Crystal; Symmetry; Case; Functional; Result
La3AuZn2; P4/mmm; 197Au nuclear gamma resonance (NGR) spectrum; r²SCAN; "nuclear quadrupole splitting of Au -0.72 mm/s; electric field gradient (EFG) V_zz at gold nuclei -6.76 ×10²¹ V/m²; Au quadrupolar asymmetry parameter η_Q 0.00"
Ba2Pd2Au; Immm; 197Au nuclear gamma resonance (NGR) spectrum; r²SCAN; "nuclear quadrupole splitting of Au -3.97 mm/s; electric field gradient (EFG) V_zz at gold nuclei -35.6 ×10²¹ V/m²; Au quadrupolar asymmetry parameter η_Q 0.57"
Ni2Cu8Au; C2/m; 197Au nuclear gamma resonance (NGR) spectrum; r²SCAN; "nuclear quadrupole splitting of Au 0.33 mm/s; electric field gradient (EFG) V_zz at gold nuclei 2.77 ×10²¹ V/m²; Au quadrupolar asymmetry parameter η_Q 0.89"
La2AuScTe5; Cmc21; 197Au nuclear gamma resonance (NGR) spectrum; r²SCAN+rVV10; "nuclear quadrupole splitting of Au 1.40 mm/s; electric field gradient (EFG) V_zz at gold nuclei 12.7 ×10²¹ V/m²; Au quadrupolar asymmetry parameter η_Q 0.49"
Y2CoIr; Fm-3m; 193Ir Mössbauer spectrum; r²SCAN; "nuclear quadrupole splitting of Ir -0.32 mm/s; electric field gradient (EFG) V_zz at iridium nuclei -2.08 ×10²¹ V/m²; Ir quadrupolar asymmetry parameter η_Q 0.00"
AuPI3; P-1; 197Au nuclear gamma resonance (NGR) spectrum; r²SCAN+rVV10; "nuclear quadrupole splitting of Au 2.12 mm/s; electric field gradient (EFG) V_zz at gold nuclei 19.4 ×10²¹ V/m²; Au quadrupolar asymmetry parameter η_Q 0.44"
BaIrSb; P213; 193Ir nuclear gamma resonance (NGR) spectrum; r²SCAN+rVV10; "nuclear quadrupole splitting of Ir 3.78 mm/s; electric field gradient (EFG) V_zz at iridium nuclei 24.5 ×10²¹ V/m²; Ir quadrupolar asymmetry parameter η_Q 0.00"
Na2Au2ThTe4; C2/m; 197Au Mössbauer spectrum; r²SCAN+rVV10; "nuclear quadrupole splitting of Au 1.90 mm/s; electric field gradient (EFG) V_zz at gold nuclei 17.8 ×10²¹ V/m²; Au quadrupolar asymmetry parameter η_Q 0.21"
PtCuAu; I4mm; 197Au Mössbauer spectrum; r²SCAN; "nuclear quadrupole splitting of Au 0.08 mm/s; electric field gradient (EFG) V_zz at gold nuclei 0.73 ×10²¹ V/m²; Au quadrupolar asymmetry parameter η_Q 0.00"
Ca2Ag2Au; C2/m; 197Au nuclear gamma resonance (NGR) spectrum; r²SCAN; "nuclear quadrupole splitting of Au -1.71 mm/s; electric field gradient (EFG) V_zz at gold nuclei -14.7 ×10²¹ V/m²; Au quadrupolar asymmetry parameter η_Q 0.78"
K2FeIrO6; Fm-3m; 193Ir nuclear gamma resonance (NGR) spectrum; r²SCAN; "nuclear quadrupole splitting of Ir -0.42 mm/s; electric field gradient (EFG) V_zz at iridium nuclei -2.74 ×10²¹ V/m²; Ir quadrupolar asymmetry parameter η_Q 0.00"
Cs3AuF6; P4/mnc; 197Au nuclear gamma resonance (NGR) spectrum; r²SCAN; "nuclear quadrupole splitting of Au -3.08 mm/s; electric field gradient (EFG) V_zz at gold nuclei -29.0 ×10²¹ V/m²; Au quadrupolar asymmetry parameter η_Q 0.00"
CoIrAsO6; P-31c; 193Ir Mössbauer spectrum; r²SCAN; "nuclear quadrupole splitting of Ir 0.49 mm/s; electric field gradient (EFG) V_zz at iridium nuclei 3.16 ×10²¹ V/m²; Ir quadrupolar asymmetry parameter η_Q 0.00"
Hf2TiIrAu2Al3; Amm2; 197Au Mössbauer spectrum; r²SCAN; "nuclear quadrupole splitting of Au -1.23 mm/s; electric field gradient (EFG) V_zz at gold nuclei -10.5 ×10²¹ V/m²; Au quadrupolar asymmetry parameter η_Q 0.83"
AuCr(SO4)2; C2/m; 197Au nuclear gamma resonance (NGR) spectrum; r²SCAN; "nuclear quadrupole splitting of Au -2.55 mm/s; electric field gradient (EFG) V_zz at gold nuclei -24.0 ×10²¹ V/m²; Au quadrupolar asymmetry parameter η_Q 0.12"
Sc5Co2Sn; I4/mcm; 119Sn nuclear gamma resonance (NGR) spectrum; r²SCAN; "nuclear quadrupole splitting of Sn -0.47 mm/s; electric field gradient (EFG) V_zz at tin nuclei 5.67 ×10²¹ V/m²; Sn quadrupolar asymmetry parameter η_Q 0.11"